Computed values

Formula & Symmetry & System & Method & Remark & Result \\
\hline
vapor-phase conversion of IrCl3 into Ir(NH2)2Cl3 via N2H4 oxidative addition & - & - & PBE0-D3(BJ)//ωB97X-D3(BJ) & the same calculation in ωB97M-V missed its lab check on transition metals' reaction enthalpies; strong spin-orbit coupling is left out & H(products) − H(reactants) at 298 K -279.8 kJ/mol \\
reaction Ir(EtCp)(chd)* → Ir(chd)* + (EtCp)* on Ir(211) precovered with 7.7 NH per nm² & - & 1.82 nm² cell, chd: 1,3-cyclohexadiene & harmonic transition-state theory on rev-vdW-DF2 & this method missed its lab check on clean surfaces' barriers; an adsorbate's ring lies on the surface, and has nearly left its metal; may be too fast, as any rise to the separated fragments isn't counted & log10 k_fwd (s⁻¹) at 200 °C 9.5; log10 k_fwd (s⁻¹) at 300 °C 10.2; log10 k_fwd (s⁻¹) at 400 °C 10.7 \\
Al2O3(0001) (α phase, clean surface) & - & C atom (bonded to 3 H and Si; one of 3 alike) of intact adsorbed SiMe3(NMe2), surface coverage 0.73 nm⁻² & PBEsol ΔSCF on r²SCAN+rVV10 geometries & not checked against measurements & shift in carbon 1s binding energy from its value for C bonded to 3 H and one Si in N,N-dimethyltrimethylsilylamine vapour -0.29 eV \\
m-HfO2 & - & (W_{Hf}–S_{O}) defect complex, charge -1, spin 3/2, on the O site with 3 Hf at a mean 2.08 Å, about C1 symmetry, nucleus: Hf with 6 O at 2.09 to 2.21 Å and 1 S at 2.40 Å, 4.39 Å from the atom with the most spin & HSE06 hybrid DFT & hardly checked against measurements for such a metal; the isotropic part lacks core polarization & isotropic component of the ¹⁷⁷Hf hyperfine tensor 8.76 MHz; ¹⁷⁷Hf dipolar HFC A_dip (A∥ = A_iso + 2A_dip) 0.54 MHz \\
Mo(NH)(PF3)3* dissociation to Mo(NH)(PF3)2* + PF3* on β-Mo2N(001) (Mo/N termination) & - & - & optB88-vdW//rev-vdW-DF2 & the same calculation in rev-vdW-DF2 missed its lab check; only an estimate, as no saddle converged & Ea from the adsorbed reactant 0.04 eV \\
cubic Pt & Fm-3m & step running along the [010] direction on the (100) facet, no reconstruction, monolayer-high, from the (701) vicinal surface with 13.7 Å wide terraces & RPBE on rescaled PBEsol geometries & rough, as it depends on the slab's thickness; such dipoles came out smaller than the few measured ones & step dipole per period along the edge (positive values lower the work function) 0.166 D \\
amorphous InGaZnO4 (cooled at 3 K/ps) & - & O atom (neighbours Ga at 2.11 Å (which has 5 O), In at 2.16 Å (5 O), In at 2.18 Å (5 O), In at 2.20 Å (6 O); 3.09 Å from the defect) at an O vacancy (charge +2; the missing O was bonded to 1 Ga and 2 Zn; nearest metals Zn at 2.1 Å, Ga at 2.1 Å, Zn at 2.9 Å, In at 2.9 Å and Ga at 3.1 Å) & HSE06 on r²SCAN geometries & such values missed their lab check; a learned potential made the glass; includes a lasting rearrangement of the glass & nuclear quadrupole coupling constant C_Q of ¹⁷O -1.52 MHz; asymmetry parameter of the nuclear quadrupole interaction 0.76 \\
hydroxylated (101) face of α-cristobalite SiO2 with 4.9 OH nm⁻² present as single silanols & - & band of the O-H stretch of weakly hydrogen-bonded OH bonded to Si (the lower in wavenumber of 2 such; one mode per cell) at the reacting site after the step O-Ru(C5H5)* + HCOOH → O-Ru(O2CH)* + CpH (earlier: RuCp2 binds at O-H and loses Cp as CpH), A_cell = 1.6 nm² & rev-vdW-DF2 & such values missed their lab check in r2SCAN+rVV10; the product may have lower forms & ω_harm 3540 cm-1 \\
amorphous ternary oxide containing gallium and zinc in a mole ratio of 1 to 2 & - & Ga atom (bonded to 4 O; 3.80 Å from the defect) (the lower in shift of 2 such) at an O vacancy with one H 3.9 Å away (charge -1; as H on metal; the missing O was bonded to 4 Zn; the metals nearest to the vacant site are Zn at 1.6 Å, Zn at 1.8 Å, Zn at 1.9 Å, Zn at 2.1 Å and Zn at 2.9 Å) & r2SCAN meta-GGA & not checked against measurements; a learned potential made the glass; it may ionize in a larger cell; metals trap two of the electrons, and in HSE06 such forms are almost never as stable as charge +1; without the cell's charged background, about 0.2 eV higher per unit of positive charge; with the core hole its sign may differ & initial-state Ga 1s core-level shift (CLS) from the mean Ga binding energy in the defect-free film -0.78 eV; defect-induced initial-state shift in the Ga 1s binding energy of the same atom -0.18 eV \\
amorphous indium gallium zinc oxide with an atomic ratio of In:Ga:Zn = 1:3:6 & - & O atom (bonded to 1 Ga and 2 Zn at 1.82 to 1.92 Å), quenched structure 7, no defects & r2SCAN meta-GGA & such values missed their lab check; a learned potential made the glass & nuclear quadrupole coupling constant C_Q of ¹⁷O 5.33 MHz; asymmetry parameter of the nuclear quadrupole interaction 0.34 \\
orthorhombic Si2 Zr1 & Cmcm & C49 structure, axes c < a < b, in tension along [001], other stresses relaxed & r2SCAN meta-GGA & - & min. phonon freq. (5% tensile strain, small-supercell q-points, excl. Γ acoustic modes, imaginary if < 0) 3.56 THz; min. phonon freq. (7.5% tensile strain, small-supercell q-points, excl. Γ acoustic modes, imaginary if < 0) 2.20 THz \\
sublimation In2(C2H6NO)2(Et)4(s) → In2(C2H6NO)2(Et)4(g) (C2H6NO has SMILES NCC[O-]) & - & molecular solid, P21/c, 2 f.u. per primitive cell, assumed isostructural with the aluminum analogue & PBE0-D4//rev-vdW-DF2 & the same calculation in rev-vdW-DF2 missed its lab check on differences between like compounds & electronic sublimation energy (no vibrational corrections) 117.3 kJ/mol; solid-to-gas enthalpy change at 298 K 113.6 kJ/mol; D4 term of the sublimation energy excluding zero-point and thermal effects 112.3 kJ/mol \\
BN & F-43m & C on B's site next to interstitial H, charge +1, spin 1/2, about C3v symmetry, nucleus: H with 1 N at 1.04 Å and 1 C at 1.27 Å, part of the defect, 1.27 Å from the atom with the most spin & r²SCAN on HSE06 geometries & - & A_iso(¹H) -72.2 MHz; ¹H anisotropic hyperfine constant b (A∥ = a + 2b) 73.6 MHz; local spin population from Voronoi analysis 0.107 electrons \\
bixbyite In2O3 & Ia-3 & (Zn_{In}–N_{O}) defect complex, charge +1, spin 1/2, on the In site with 6 O at a mean 2.19 Å, about C1 symmetry, nucleus: N with 1 O at 1.37 Å and 2 In at 2.27 to 2.29 Å, part of the defect and with the most spin & HSE06 hybrid DFT & - & principal component of A(¹⁴N) with the smallest absolute value -1.89 MHz; intermediate-magnitude principal value of the ¹⁴N hyperfine tensor -5.72 MHz; largest-magnitude principal value of the ¹⁴N hyperfine tensor 99.6 MHz; core-polarization contribution to the ¹⁴N isotropic hyperfine coupling constant -35.1 MHz \\
gas-phase dissociative electron attachment e⁻ + Y(NH2)(NEtMe)2 → Y(NEtMe)2 + NH2⁻ & - & - & ωB97M-V//ωB97X-D3(BJ) & not checked against measurements & thermochemical threshold at 0 K 3.59 eV \\
Hf1 O4 Zr1 & Pc & (W_{Hf}–C_{O}) defect complex, polar orthorhombic phase, Hf and Zr in alternate (001) planes, charge -1, at a 3-fold site of O, C1 symmetry, local vibrational mode: the only one, mainly a stretch of W-C & PBEsol at r²SCAN's lattice & its lab check passed, but had no case like this & harmonic vibrational wavenumber 1000 cm-1 \\
Ni atom inserted into amorphous TiSi2O6 & - & q = +3, midgap Fermi level, mean over the most stable site in each supercell & HSE06 on r²SCAN geometries & not checked against measurements; a learned potential made the glass; the glass settled further in some cells; charge or spin leaves the guest in some cells; an electronic state is unsure & solution energy relative to a free Ni atom -1.22 eV \\
gaseous WH2Cl3 & - & name: trichlorodihydridotungsten & G0W0@ωB97X-D3(BJ)//ωB97X-D3(BJ) & not checked against measurements; a structure keeps a stray imaginary mode & binding energy of the occupied level numbered 1 from the HOMO, degenerate sets counted once 8.4 eV; binding energy of the occupied level numbered 2 from the HOMO, degenerate sets counted once 10.3 eV; binding energy of the occupied level numbered 3 from the HOMO, degenerate sets counted once 12.1 eV; binding energy of the occupied level numbered 4 from the HOMO, degenerate sets counted once 12.7 eV; binding energy of the occupied level numbered 5 from the HOMO, degenerate sets counted once 12.9 eV; binding energy of the occupied level numbered 6 from the HOMO, degenerate sets counted once 13.2 eV \\
ZB GaAs & - & (Va_{Ga}–B_{Ga}) defect complex, charge -2, spin 1/2, about Cs symmetry, nucleus: Ga with 4 As at 2.45 to 2.49 Å, 5.76 Å from the atom with the most spin & r²SCAN on HSE06 geometries & the isotropic part lacks core polarization; in a test radical the isotropic part was over 25% off the all-electron value & gallium-69 contact hyperfine constant 34.8 MHz; dipolar hyperfine coupling T(⁶⁹Ga) (A∥ = A_iso + 2T) 5.79 MHz \\
gas-phase reaction [RhCl(CO)2]2 → 2 RhCl(CO)2 & - & - & ωB97M(2)//PBE0-D3(BJ) & not checked against measurements & ΔH_diss at 298 K 274.9 kJ/mol \\
hexagonal Ru & P63/mmc & Ga randomly substituted for Ru, 3.1 defects per 100 lattice sites & DFT (PBEsol) & - & ρ 12.5 g/cm³; volumetric strain with respect to the ideal crystal with an equal number of sites (error bar of at least 0.5 percentage points) 0.2 % \\
gaseous In(OH)(Me-amd)2 & - & name: bis(N,N'-dimethylacetamidinato)(hydroxo)indium & G0W0@ωB97X-D3(BJ)//ωB97X-D3(BJ) & not checked against measurements & binding energy of the occupied level numbered 14 from the HOMO, degenerate sets counted once 16.1 eV; binding energy of the occupied level numbered 15 from the HOMO, degenerate sets counted once 16.2 eV; binding energy of the occupied level numbered 16 from the HOMO, degenerate sets counted once 17.2 eV; binding energy of the occupied level numbered 17 from the HOMO, degenerate sets counted once 21.0 eV; binding energy of the occupied level numbered 18 from the HOMO, degenerate sets counted once 22.5 eV; binding energy of the occupied level numbered 19 from the HOMO, degenerate sets counted once 23.0 eV \\
amorphous indium gallium zinc oxide with an atomic ratio of In:Ga:Zn = 4:1:1 & - & In atom (bonded to 4 O; to 6 O without the defect; 2.62 Å from the defect) at an O vacancy holding one H (charge +1; as H on metal; the missing O was bonded to 4 In; nearest metals In at 2.1 Å, In at 2.3 Å, In at 2.5 Å, In at 2.6 Å and Ga at 3.3 Å) & LAK on r²SCAN geometries & such values missed their lab check, which had only other elements; a learned potential made the glass & ¹¹⁵In quadrupolar coupling constant C_Q -245 MHz \\
the reaction HCOOH* → COOH* + H* on Rh(111) precovered with 1.9 (Cp) per nm² & - & 1.57 nm² cell & RPBE//rev-vdW-DF2 & the clean surface's cell may differ in width; the clean surface's value is doubtful & ΔETS relative to the clean surface (gas-phase reference for both) 0.11 eV \\